Computed values

| Formula | Case | Theory | Remark | log10 k_des(200 °C) in s⁻¹ | log10 k_des(300 °C) in s⁻¹ | log10 k_des(400 °C) in s⁻¹ |
|---|---|---|---|---|---|---|
| cyclo[CH(CH2CH3)CH2CH2CH2CH2](ads) on Ru(0001) | - | detailed balance with unit sticking on rev-vdW-DF2 | this method missed its lab check on binding energies | 7.7 | 9.3 | 10.4 |
| BH2F* on Mo(111) | - | detailed balance with unit sticking on optB88-vdW//rev-vdW-DF2 | the same calculation in rev-vdW-DF2 missed its lab check on binding energies | -2.2 | 1.2 | 3.5 |
| cod adsorbed on Ir(111) | cod: 1,5-cyclooctadiene | detailed balance with unit sticking on rev-vdW-DF2 | this method missed its lab check on binding energies | -2.9 | 0.9 | 3.6 |
| SiH2I2 adsorbed on Si-terminated tetragonal MoSi2(112) | - | detailed balance with unit sticking on optB88-vdW//rev-vdW-DF2 | the same calculation in rev-vdW-DF2 missed its lab check on binding energies | 9.9 | 11.0 | 11.7 |
| CH3C(CH2)CH3 adsorbed on Al3Sc(111) exposing both Al and Sc atoms | - | detailed balance with unit sticking on optB88-vdW//rev-vdW-DF2 | the same calculation in rev-vdW-DF2 missed its lab check on binding energies | 9.2 | 10.3 | 11.1 |
| CH3NCH2(ads) on TiSi2(021) (C49 structure, Si termination, a < c < b) | - | detailed balance with unit sticking on RPBE//rev-vdW-DF2 | the same calculation in rev-vdW-DF2 missed its lab check on binding energies | 11.4 | 12.5 | 13.3 |
| HCl* on Rh(111) | - | detailed balance with unit sticking on optB88-vdW//rev-vdW-DF2 | the same calculation in rev-vdW-DF2 missed its lab check on binding energies | 10.5 | 10.9 | 11.3 |
| NiI2 adsorbed on NiSi(111) exposing both Ni and Si atoms | - | detailed balance with unit sticking on r²SCAN+rVV10//rev-vdW-DF2 | the same calculation in rev-vdW-DF2 missed its lab check on binding energies; some starts fell apart, so it may be short-lived | -26.0 | -18.5 | -13.3 |